First-principles data

revPBE gives alpha-TeO2 (P41212) a cell parameter a of 5.144 Å and a c of 7.860 Å. Experimentally, it has a = 4.81, c = 7.613 Å (paratellurite, tetragonal).

r²SCANh predicts that defect chalcopyrite HgIn2Te4 (I-4, no. 82) has a formation energy per atom of -0.45 eV per atom.

optB86b-vdW predicts that rocksalt EuSe has a cell parameter a of 6.038 Å. In experiments on it, a = 6.195 Å.

revPBE+D3 predicts that K3NaSn3Se8 (P4/nbm) has a cell parameter a of 8.009 Å and a c of 13.646 Å.

SCAN gives monoclinic O2Zr (P21/c, no. 14) an elastic modulus C33 of 217 GPa, an elastic modulus C44 of 88.1 GPa and an elastic modulus C66 of 133 GPa.

HSE predicts that MnP-type NiSi (Pnma) has an isotropic shear modulus of 94.6 GPa, an isotropic Young's modulus of 242 GPa, a ν (polycrystalline) of 0.282, an elastic modulus C11 of 300 GPa, an elastic modulus C12 of 178 GPa and an elastic modulus C13 of 94.5 GPa. When NiSi (Pnma) is measured, the Young's modulus is 132 GPa (average for polycrystalline thin film).

r²SCAN predicts that pyrochlore O7Ti2Yb2 has a formation energy per atom of -3.46 eV per atom.

AM05 gives Au2Ge2La (I4/mmm, no. 139) a formation energy per atom of -0.65 eV per atom.

GGA-PBE predicts that cubic AlP has an elastic modulus C33 of 125 GPa, an elastic modulus C44 of 60.5 GPa and an elastic modulus C66 of 60.5 GPa.

PBE0 predicts that diamond cubic Si (Fd-3m, no. 227) has a high-frequency relative permittivity of 10.9. When Si (Fd-3m) is measured, the electronic permittivity is 11.6 (diamond, 300 K).

PBE0 predicts that Mn2ZnAs2 (P-3m1) has a spin magnetic moment of Mn of 4.25 Bohr magnetons.

vdW-DF2 gives WTe2 (Pmn21) a spin magnetic moment of W of 0.00 Bohr magnetons.